DFT results

| Formula | Symmetry | Theory | Result |
|---|---|---|---|
| monoclinic Cu2O10P3 | P21/m, no. 11 | DFT-r2SCAN | 3d orbital population per Cu atom (occupied states) 9.0; DOS-weighted average of E − EF over occupied Cu 3d states -3.17 eV; 3p orbital population per P atom (occupied states) 1.1; DOS-weighted average of E − EF over occupied P 3p states -6.26 eV; 2p orbital population per O atom (occupied states) 5.0; DOS-weighted average of E − EF over occupied O 2p states -3.88 eV |
| monoclinic Br2ILi2Rb | P21/m, no. 11 | r2SCAN+rVV10 | 4p orbital population per Rb atom (occupied states) 6.0; centre of gravity of the occupied Rb 4p states with respect to the top of the valence band -9.34 eV; 5p orbital population per I atom (occupied states) 5.7; centre of gravity of the occupied I 5p states with respect to the top of the valence band -1.02 eV; 4p orbital population per Br atom (occupied states) 5.8; centre of gravity of the occupied Br 4p states with respect to the top of the valence band -0.98 eV |
| orthorhombic CsPo2Tl3 | Immm, no. 71 | r2SCAN+rVV10 | 5p orbital population per Cs atom (occupied states) 5.9; centre of gravity of the occupied Cs 5p states with respect to the top of the valence band -9.48 eV; 6s orbital population per Tl atom (occupied states) 1.8; centre of gravity of the occupied Tl 6s states with respect to the top of the valence band -5.67 eV; 6p orbital population per Tl atom (occupied states) 1.2; centre of gravity of the occupied Tl 6p states with respect to the top of the valence band -3.24 eV |
| trigonal Cr2RhTe6 | P-31m, no. 162 | r2SCAN+rVV10 | 5p orbital population per Te atom (occupied states) 4.2; DOS-weighted average of E − EF over occupied Te 5p states -2.79 eV |
| monoclinic C7H6Br2N4Zn | P21/c, no. 14 | r2SCAN+rVV10 | 3d orbital population per Zn atom (occupied states) 10; centre of gravity of the occupied Zn 3d states with respect to the top of the valence band -5.06 eV; 2p orbital population per C atom (occupied states) 2.7; centre of gravity of the occupied C 2p states with respect to the top of the valence band -5.42 eV; 2p orbital population per N atom (occupied states) 3.4; centre of gravity of the occupied N 2p states with respect to the top of the valence band -4.85 eV |
| orthorhombic Ga3Mn4Zn | Pmmm, no. 47 | DFT-r2SCAN | 3d orbital population per Mn atom (occupied states) 5.7; DOS-weighted average of E − EF over occupied Mn 3d states -2.54 eV; 3d orbital population per Zn atom (occupied states) 9.9; DOS-weighted average of E − EF over occupied Zn 3d states -7.48 eV; 4s orbital population per Ga atom (occupied states) 1.2; DOS-weighted average of E − EF over occupied Ga 4s states -7.06 eV |
| orthorhombic MgSb2Sr | Pnma, no. 62 | r2SCAN+rVV10 | 5s orbital population per Sb atom (occupied states) 1.8; DOS-weighted average of E − EF over occupied Sb 5s states -9.29 eV; 5p orbital population per Sb atom (occupied states) 4.3; DOS-weighted average of E − EF over occupied Sb 5p states -2.51 eV |
| CrFe3 | Immm | DFT-r2SCAN | 3d orbital population per Cr atom (occupied states) 5.1; DOS-weighted average of E − EF over occupied Cr 3d states -2.93 eV; 3d orbital population per Fe atom (occupied states) 6.7; DOS-weighted average of E − EF over occupied Fe 3d states -2.96 eV |
| rhombohedral GaO6RhSr3 | R-3c, no. 167 | DFT-r2SCAN | 2p orbital population per O atom (occupied states) 5.1; centre of gravity of the occupied O 2p states with respect to the top of the valence band -3.14 eV |
| tetragonal GeMgSe4Tl2 | I-42m, no. 121 | r2SCAN+rVV10 | 4p orbital population per Se atom (occupied states) 4.6; centre of gravity of the occupied Se 4p states with respect to the top of the valence band -2.27 eV |
| Ba2BN2Cl | I4132 | DFT-r2SCAN | 5p orbital population per Ba atom (occupied states) 6.0; centre of gravity of the occupied Ba 5p states with respect to the top of the valence band -11.86 eV; 2p orbital population per B atom (occupied states) 1.6; centre of gravity of the occupied B 2p states with respect to the top of the valence band -2.71 eV; 2p orbital population per N atom (occupied states) 4.5; centre of gravity of the occupied N 2p states with respect to the top of the valence band -1.93 eV |
| tetragonal FrH4N2O2P | P43212, no. 96 | DFT-r2SCAN | 1s orbital population per H atom (occupied states) 0.5; centre of gravity of the occupied H 1s states with respect to the top of the valence band -6.63 eV |
| SrTiIr2Al | I-4m2 | DFT-r2SCAN | 3d orbital population per Ti atom (occupied states) 2.8; DOS-weighted average of E − EF over occupied Ti 3d states -2.37 eV; 5d orbital population per Ir atom (occupied states) 8.3; DOS-weighted average of E − EF over occupied Ir 5d states -2.97 eV; 3p orbital population per Al atom (occupied states) 2.2; DOS-weighted average of E − EF over occupied Al 3p states -3.51 eV |
| monoclinic Na2O6OsTl2 | C2/m, no. 12 | DFT-r2SCAN | 2p orbital population per O atom (occupied states) 4.9; centre of gravity of the occupied O 2p states with respect to the top of the valence band -3.31 eV |
| orthorhombic Ag2C2La5 | Pbam, no. 55 | DFT-r2SCAN | 2p orbital population per C atom (occupied states) 3.0; DOS-weighted average of E − EF over occupied C 2p states -3.60 eV |
| orthorhombic AgCl4KRb2 | Cmcm, no. 63 | r2SCAN+rVV10 | 4p orbital population per Rb atom (occupied states) 6.0; centre of gravity of the occupied Rb 4p states with respect to the top of the valence band -8.84 eV; 3p orbital population per K atom (occupied states) 6.0; centre of gravity of the occupied K 3p states with respect to the top of the valence band -12.12 eV; 4d orbital population per Ag atom (occupied states) 9.9; centre of gravity of the occupied Ag 4d states with respect to the top of the valence band -1.63 eV |